Simulation summary

ScAl [Pm-3m], Cd solute, chemical potentials bounded by the elemental phases or spontaneous vacancy formation, competing compounds not considered by r2SCAN meta-GGA (remark: this method missed its lab check; this route is in doubt) -> equilibrium activation energy of diffusion by Sc vacancies, from its most stable site (Sc-rich) 4.62 eV, equilibrium activation energy of diffusion by Al vacancies, from its most stable site (Sc-rich) 3.23 eV, equilibrium activation energy of diffusion by Sc vacancies, from its most stable site (Al-rich) 1.68 eV, equilibrium activation energy of diffusion by Al vacancies, from its most stable site (Al-rich) 4.23 eV